Calculated properties

t-phase HfO$_2$ (space group P42/nmc) with 3.12 cation% Sc and 3.12 cation% Ta, fully relaxed, single Hf$_{30}$ScTaO$_{64}$ SQS; HSE06 (remark: the same calculation in r2SCAN+rVV10 missed its lab check; the tetragonal cell is distorted, and is tetragonal only on average; the cell is held, and may deform if free; linear only in small fields; functionals disagree widely); direction-averaged clamped-strain static permittivity 26.9; lowest principal static dielectric constant at constant strain 17.5; ε$_2$^S (static, ε$_1$^S ≤ ε$_2$^S ≤ ε$_3$^S, principal values) 23.5; largest principal static dielectric constant at fixed strain 39.7
Sb-doped, O-deficient tetragonal HfO$_2$ (P42/nmc) with Sb on 18.8% of cation sites and compensating vacancies on 4.69% of O sites, fully relaxed, single Hf$_{26}$Sb$_6$O$_{61}$ SQS; PBEsol (remark: the same calculation in r2SCAN+rVV10 missed its lab check; the tetragonal cell is distorted, and is tetragonal only on average); direction-averaged clamped-strain static permittivity 30.5; lowest principal static dielectric constant at constant strain 24.7; ε$_2$^S (static, ε$_1$^S ≤ ε$_2$^S ≤ ε$_3$^S, principal values) 32.4; largest principal static dielectric constant at fixed strain 34.4
polar o-HfO$_2$ with 6.25% of the cations replaced by Sc and 1.56% of the O sites left vacant as compensation, (001) layer biaxially strained by -2%, one Hf$_{30}$Sc$_2$O$_{63}$ quasirandom cell, no configurational averaging; r2SCAN+rVV10 (remark: not checked against measurements); direction-averaged clamped-strain static permittivity 19.5; film k value (static, out-of-plane, fixed strain) 21.0; orientationally averaged ε$_∞$ 4.71; clamped static relative permittivity along a (long axis) 17.3; ε$_b$ at fixed strain (static) 20.1; static dielectric constant along the polar c axis at fixed strain 21.0
monoclinic P21/c HfO$_2$ with 3.12% cation-site Be doping and 1.56% of O sites vacant for charge compensation, +2% biaxial strain relative to the polar phase's (111) plane, lowest-energy orientation for this phase, one Hf$_{31}$BeO$_{63}$ SQS cell; r2SCAN+rVV10 (remark: not checked against measurements); direction-averaged clamped-strain static permittivity 18.3; clamped out-of-plane static dielectric constant, long axis tilted ~55° and 2-fold axis ~55° from the film normal, the normal lying within the obtuse angle 18.6; orientationally averaged ε$_∞$ 4.64; lowest principal static dielectric constant at constant strain 16.3; ε$_2$^S (static, ε$_1$^S ≤ ε$_2$^S ≤ ε$_3$^S, principal values) 18.9; largest principal static dielectric constant at fixed strain 19.9
anatase TiO2 with 1 Ca for Ti and 1 O vacancy in 16 formula units, lowest arrangement found, stress-free, space group Pm, the ideal anatase cell's axes a ≤ b, single domain at 0 K and fixed strain; r2SCAN+rVV10 with PBEsol's Born charges and ε∞ (remark: this method missed its lab check; functionals give different space groups; the cell is polar, so this may be a frozen ferroelectric's response); orientationally averaged static dielectric constant 44.1; static dielectric tensor component ε$_{aa}$ 54.3; static dielectric tensor component ε$_{bb}$ 53.4; static dielectric tensor component ε$_{cc}$ 24.6
m-phase ZrO$_2$ (P21/c), Mo dopant at 12.5% of cation sites, compensating cation vacancies at 6.25% of cation sites, fully relaxed, single Zr$_{26}$Mo$_4$O$_{64}$ SQS; r2SCAN+rVV10; direction-averaged clamped-strain static permittivity 21.3; lowest principal static dielectric constant at constant strain 17.3; ε$_2$^S (static, ε$_1$^S ≤ ε$_2$^S ≤ ε$_3$^S, principal values) 23.0; largest principal static dielectric constant at fixed strain 23.7
anatase TiO2 with 4 interstitial H and 1 Ti vacancy in 8 formula units, lowest arrangement found, stress-free, space group P1, the ideal anatase cell's axes a ≤ b, single domain at 0 K and fixed strain; r2SCAN+rVV10 with PBEsol's Born charges and ε∞ (remark: this method missed its lab check); orientationally averaged static dielectric constant 36.1; static dielectric tensor component ε$_{aa}$ 44.8; static dielectric tensor component ε$_{bb}$ 44.8; static dielectric tensor component ε$_{cc}$ 18.5
polar o-Hf$_{0.5}$Zr$_{0.5}$O$_2$ with 12.5% of the cations replaced by Y and 3.12% of the O sites left vacant as compensation, (001) layer biaxially strained by +2%, one Hf$_{14}$Zr$_{14}$Y$_4$O$_{62}$ quasirandom cell, no configurational averaging; PBEsol (remark: not checked against measurements); direction-averaged clamped-strain static permittivity 27.1; film k value (static, out-of-plane, fixed strain) 29.4; orientationally averaged ε$_∞$ 5.12; clamped static relative permittivity along a (long axis) 22.6; ε$_b$ at fixed strain (static) 29.3; static dielectric constant along the polar c axis at fixed strain 29.4
monoclinic P21/c ZrO$_2$ with 3.12% cation-site Ca doping and 1.56% of O sites vacant for charge compensation, +1% biaxial strain relative to the polar phase's (111) plane, lowest-energy orientation for this phase, one Zr$_{31}$CaO$_{63}$ SQS cell; PBEsol (remark: not checked against measurements); direction-averaged clamped-strain static permittivity 21.8; clamped out-of-plane static dielectric constant, long axis tilted ~55° and 2-fold axis ~55° from the film normal, the normal lying within the obtuse angle 23.2; orientationally averaged ε$_∞$ 5.42; lowest principal static dielectric constant at constant strain 19.1; ε$_2$^S (static, ε$_1$^S ≤ ε$_2$^S ≤ ε$_3$^S, principal values) 22.4; largest principal static dielectric constant at fixed strain 23.8
Al-substituted rutile TiO$_2$ with interstitial hydrogen (8-f.u. supercell, 1 Al_Ti, 1 H_i), energetically most favorable arrangement found, no external stress, P1 space group, axes of the rutile parent cell with a ≤ b, single-domain fixed-cell response at 0 K; PBEsol (remark: the same calculation in r2SCAN+rVV10 missed its lab check; undoped rutile TiO2 comes out much too soft); orientationally averaged static dielectric constant 120; static dielectric tensor component ε$_{aa}$ 85.1; static dielectric tensor component ε$_{bb}$ 96.8; static dielectric tensor component ε$_{cc}$ 179
rutile-structured TiO$_2$, (110) film strained 50% of the way to the lattice of WO2, space group Imma, the ideal rutile cell's axes a ≤ b, single domain at 0 K and fixed strain; PBEsol (remark: the same calculation in r2SCAN+rVV10 missed its lab check; undoped rutile TiO2 comes out much too soft); orientationally averaged static dielectric constant 120; out-of-plane static dielectric constant 111; static dielectric tensor component ε$_{aa}$ 91.7; static dielectric tensor component ε$_{bb}$ 91.7; static dielectric tensor component ε$_{cc}$ 178
Sc-doped, O-deficient tetragonal HfO$_2$ (P42/nmc) with Sc on 12.5% of cation sites and compensating vacancies on 3.12% of O sites, 0% biaxial strain relative to the polar phase's (111) plane, lowest-energy orientation for this phase, one Hf$_{28}$Sc$_4$O$_{62}$ SQS cell; r2SCAN+rVV10 (remark: this method missed its lab check; the tetragonal cell is distorted, and is tetragonal only on average); direction-averaged clamped-strain static permittivity 30.8; strain-clamped static relative permittivity normal to the film, c axis at about 55° to the normal 27.6; lowest principal static dielectric constant at constant strain 19.7; ε$_2$^S (static, ε$_1$^S ≤ ε$_2$^S ≤ ε$_3$^S, principal values) 32.2; largest principal static dielectric constant at fixed strain 40.4
anatase TiO2 with 2 N for O and 1 O vacancy in 8 formula units, lowest arrangement found, stress-free, space group C2/m, the ideal anatase cell's axes a ≤ b, single domain at 0 K and fixed strain; PBEsol (remark: the same calculation in r2SCAN+rVV10 missed its lab check); orientationally averaged static dielectric constant 47.0; static dielectric tensor component ε$_{aa}$ 35.1; static dielectric tensor component ε$_{bb}$ 82.4; static dielectric tensor component ε$_{cc}$ 23.5
monoclinic HfO$_2$ (P21/c) alloyed with Si at 6.25% of the metal sites, +3% biaxial strain relative to the polar phase's (111) plane, lowest-energy orientation for this phase, one Hf$_{30}$Si$_2$O$_{64}$ SQS cell; LDA (remark: not checked against measurements); direction-averaged clamped-strain static permittivity 18.5; clamped out-of-plane static dielectric constant, long axis tilted ~55° and 2-fold axis ~55° from the film normal, the normal lying within the obtuse angle 18.7; orientationally averaged ε$_∞$ 5.02; lowest principal static dielectric constant at constant strain 15.1; ε$_2$^S (static, ε$_1$^S ≤ ε$_2$^S ≤ ε$_3$^S, principal values) 19.7; largest principal static dielectric constant at fixed strain 20.8
monoclinic (P21/c) Hf0.5Zr0.5O2 with In on 12.5% of the cation sites and compensating vacancies on 3.12% of the O sites, stress-free, one quasi-random Hf14Zr14In4O62 cell; PBEsol; direction-averaged clamped-strain static permittivity 18.6; lowest principal static dielectric constant at constant strain 16.0; ε$_2$^S (static, ε$_1$^S ≤ ε$_2$^S ≤ ε$_3$^S, principal values) 18.9; largest principal static dielectric constant at fixed strain 21.0
Al,F-codoped monoclinic HfO$_2$ (P21/c) with Al on 6.25% of cation sites and F on 3.12% of anion sites, fully relaxed, single Hf$_{30}$Al$_2$O$_{62}$F$_2$ SQS; PBEsol; direction-averaged clamped-strain static permittivity 18.1; lowest principal static dielectric constant at constant strain 14.9; ε$_2$^S (static, ε$_1$^S ≤ ε$_2$^S ≤ ε$_3$^S, principal values) 19.0; largest principal static dielectric constant at fixed strain 20.4
Sr-doped, O-deficient tetragonal Hf$_{0.5}$Zr$_{0.5}$O$_2$ (P42/nmc) with Sr on 6.25% of cation sites and compensating vacancies on 3.12% of O sites, -2% biaxial strain relative to the polar phase's (111) plane, lowest-energy orientation for this phase, one Hf$_{15}$Zr$_{15}$Sr$_2$O$_{62}$ SQS cell; r2SCAN+rVV10 (remark: this method missed its lab check; the tetragonal cell is distorted, and is tetragonal only on average); direction-averaged clamped-strain static permittivity 28.1; strain-clamped static relative permittivity normal to the film, c axis at about 55° to the normal 31.9; lowest principal static dielectric constant at constant strain 25.4; ε$_2$^S (static, ε$_1$^S ≤ ε$_2$^S ≤ ε$_3$^S, principal values) 26.3; largest principal static dielectric constant at fixed strain 32.5
monoclinic ZrO$_2$, space group P21/c, with Al on 6.25% and Ta on 6.25% of cation sites, -2% biaxial strain relative to the polar phase's (001) plane, lowest-energy orientation for this phase, one Zr$_{28}$Al$_2$Ta$_2$O$_{64}$ SQS cell; r²SCAN (remark: not checked against measurements); direction-averaged clamped-strain static permittivity 19.7; clamped out-of-plane static dielectric constant with the long axis normal to the film and the 2-fold axis in-plane 16.6; orientationally averaged ε$_∞$ 4.85; lowest principal static dielectric constant at constant strain 16.3; ε$_2$^S (static, ε$_1$^S ≤ ε$_2$^S ≤ ε$_3$^S, principal values) 21.3; largest principal static dielectric constant at fixed strain 21.6
polar orthorhombic (Pca21) Hf0.5Zr0.5O2 with Ga on 12.5% of the cation sites and compensating vacancies on 3.12% of the O sites, (111) film at +2% biaxial strain, one quasi-random Hf14Zr14Ga4O62 cell; r²SCAN (remark: not checked against measurements; the polar phase is strongly distorted); direction-averaged clamped-strain static permittivity 29.1; film k value (static, out-of-plane, fixed strain) 28.5; orientationally averaged ε$_∞$ 4.68; clamped static relative permittivity along a (long axis) 20.5; ε$_b$ at fixed strain (static) 30.3; static dielectric constant along the polar c axis at fixed strain 36.5
polar o-Hf$_{0.5}$Zr$_{0.5}$O$_2$ with 6.25% of the cations replaced by B and 1.56% of the O sites left vacant as compensation, fully relaxed, single Hf$_{15}$Zr$_{15}$B$_2$O$_{63}$ SQS; LDA; direction-averaged clamped-strain static permittivity 22.7; clamped static relative permittivity along a (long axis) 19.0; ε$_b$ at fixed strain (static) 23.7; static dielectric constant along the polar c axis at fixed strain 25.3
monoclinic (P21/c) ZrO2 with Lu on 6.25% of the cation sites and compensating vacancies on 1.56% of the O sites, clamped to the polar phase's (001) plane at +2% biaxial strain, in its own lowest orientation, one quasi-random Zr30Lu2O63 cell; PBEsol (remark: not checked against measurements); direction-averaged clamped-strain static permittivity 20.1; strain-clamped static permittivity along the film normal, with both the long axis and the twofold axis in the plane of the film 22.6; orientationally averaged ε$_∞$ 5.20; lowest principal static dielectric constant at constant strain 17.1; ε$_2$^S (static, ε$_1$^S ≤ ε$_2$^S ≤ ε$_3$^S, principal values) 20.5; largest principal static dielectric constant at fixed strain 22.6
monoclinic P21/c ZrO$_2$ with 3.12% cation-site Mn doping and 1.56% of O sites vacant for charge compensation, fully relaxed, single Zr$_{31}$MnO$_{63}$ SQS; r²SCAN; direction-averaged clamped-strain static permittivity 19.8; lowest principal static dielectric constant at constant strain 16.7; ε$_2$^S (static, ε$_1$^S ≤ ε$_2$^S ≤ ε$_3$^S, principal values) 20.7; largest principal static dielectric constant at fixed strain 22.0
rutile-structured TiO$_2$, (100) film strained 25% of the way to the lattice of IrO2, space group P42nm, the ideal rutile cell's axes, single domain at 0 K and fixed strain; PBEsol (remark: the same calculation in r2SCAN+rVV10 missed its lab check; functionals disagree on whether it's polar; the cell is polar, so this may be a frozen ferroelectric's response; undoped rutile TiO2 comes out much too soft); orientationally averaged static dielectric constant 233; out-of-plane static dielectric constant 230; static dielectric tensor component ε$_{aa}$ 230; static dielectric tensor component ε$_{bb}$ 221; static dielectric tensor component ε$_{cc}$ 247
monoclinic ZrO$_2$, space group P21/c, with La on 6.25% and W on 3.12% of cation sites, fully relaxed, single Zr$_{29}$La$_2$WO$_{64}$ SQS; LDA; direction-averaged clamped-strain static permittivity 20.8; lowest principal static dielectric constant at constant strain 16.7; ε$_2$^S (static, ε$_1$^S ≤ ε$_2$^S ≤ ε$_3$^S, principal values) 21.8; largest principal static dielectric constant at fixed strain 23.8
monoclinic P21/c Hf$_{0.5}$Zr$_{0.5}$O$_2$ with 6.25% cation-site Y doping and 1.56% of O sites vacant for charge compensation, -2% biaxial strain relative to the polar phase's (001) plane, lowest-energy orientation for this phase, one Hf$_{15}$Zr$_{15}$Y$_2$O$_{63}$ SQS cell; r²SCAN (remark: not checked against measurements); direction-averaged clamped-strain static permittivity 17.6; clamped out-of-plane static dielectric constant with the long axis normal to the film and the 2-fold axis in-plane 15.5; orientationally averaged ε$_∞$ 4.64; lowest principal static dielectric constant at constant strain 15.1; ε$_2$^S (static, ε$_1$^S ≤ ε$_2$^S ≤ ε$_3$^S, principal values) 18.5; largest principal static dielectric constant at fixed strain 19.2
anatase TiO2, (100) film at +0.5% biaxial strain, space group Imma, the ideal anatase cell's axes, single domain at 0 K and fixed strain; r2SCAN+rVV10 with PBEsol's Born charges and ε∞ (remark: this method missed its lab check); orientationally averaged static dielectric constant 48.9; out-of-plane static dielectric constant 55.1; static dielectric tensor component ε$_{aa}$ 55.1; static dielectric tensor component ε$_{bb}$ 63.5; static dielectric tensor component ε$_{cc}$ 28.1
monoclinic P21/c HfO$_2$ with 6.25% cation-site Mn doping and 3.12% of O sites vacant for charge compensation, fully relaxed, single Hf$_{30}$Mn$_2$O$_{62}$ SQS; r2SCAN+rVV10; direction-averaged clamped-strain static permittivity 16.8; lowest principal static dielectric constant at constant strain 14.5; ε$_2$^S (static, ε$_1$^S ≤ ε$_2$^S ≤ ε$_3$^S, principal values) 17.6; largest principal static dielectric constant at fixed strain 18.4
t-phase HfO$_2$ (space group P42/nmc) with 6.25 cation% Al and 6.25 cation% Ta, -2% biaxial strain relative to the polar phase's (001) plane, lowest-energy orientation for this phase, one Hf$_{28}$Al$_2$Ta$_2$O$_{64}$ SQS cell; PBEsol (remark: the same calculation in r2SCAN+rVV10 missed its lab check; the tetragonal cell is distorted, and is tetragonal only on average); direction-averaged clamped-strain static permittivity 24.1; static relative permittivity perpendicular to the film (constant strain, fourfold axis normal to the film) 18.0; lowest principal static dielectric constant at constant strain 18.0; ε$_2$^S (static, ε$_1$^S ≤ ε$_2$^S ≤ ε$_3$^S, principal values) 23.5; largest principal static dielectric constant at fixed strain 30.9
monoclinic HfO$_2$ (P21/c) alloyed with Te at 12.5% of the metal sites, fully relaxed, single Hf$_{28}$Te$_4$O$_{64}$ SQS; r²SCAN; direction-averaged clamped-strain static permittivity 21.4; lowest principal static dielectric constant at constant strain 18.2; ε$_2$^S (static, ε$_1$^S ≤ ε$_2$^S ≤ ε$_3$^S, principal values) 22.0; largest principal static dielectric constant at fixed strain 24.2
monoclinic P21/c HfO$_2$ with 3.12% Sn substitution on the cation sublattice and 1.56% uncompensated vacancies on the O sublattice, fully relaxed, single Hf$_{31}$SnO$_{63}$ SQS; r²SCAN (remark: not checked against measurements); direction-averaged clamped-strain static permittivity 18.4; orientationally averaged ε$_∞$ 4.66; lowest principal static dielectric constant at constant strain 15.2; ε$_2$^S (static, ε$_1$^S ≤ ε$_2$^S ≤ ε$_3$^S, principal values) 19.2; largest principal static dielectric constant at fixed strain 20.6
monoclinic (P21/c) ZrO2 with Ga on 6.25% of the cation sites and compensating vacancies on 1.56% of the O sites, clamped to the polar phase's (111) plane at +2% biaxial strain, in its own lowest orientation, one quasi-random Zr30Ga2O63 cell; r²SCAN (remark: not checked against measurements; functionals disagree widely); direction-averaged clamped-strain static permittivity 22.8; clamped out-of-plane static dielectric constant, long axis tilted ~55° and 2-fold axis ~55° from the film normal, the normal lying within the obtuse angle 22.9; lowest principal static dielectric constant at constant strain 19.8; ε$_2$^S (static, ε$_1$^S ≤ ε$_2$^S ≤ ε$_3$^S, principal values) 22.4; largest principal static dielectric constant at fixed strain 26.0
polar o-HfO$_2$ with 12.5% of the cations replaced by Gd and 3.12% of the O sites left vacant as compensation, (001) layer biaxially strained by 0%, one Hf$_{28}$Gd$_4$O$_{62}$ quasirandom cell, no configurational averaging; r2SCAN+rVV10 (remark: not checked against measurements); direction-averaged clamped-strain static permittivity 21.9; film k value (static, out-of-plane, fixed strain) 24.2; orientationally averaged ε$_∞$ 4.62; clamped static relative permittivity along a (long axis) 19.3; ε$_b$ at fixed strain (static) 22.2; static dielectric constant along the polar c axis at fixed strain 24.2